DFT (LDA) predicts that neutral H at an interstitial site (H_{i}) in MgCdZn4Te6 in P1, No. 1 (36-atom supercell, referenced to the pure elements) (remark: doubtful: it includes the strain energy of another functional's geometry) has a formation energy of 1.7 eV.
BEEF-vdW predicts that a neutral Sn interstitial (Sn_{i}) in GeSi6C6Sn in Cm, No. 8 (28-atom supercell, referenced to the pure elements) (remark: doubtful: it includes the strain energy of another functional's geometry) has a formation energy of 9.3 eV.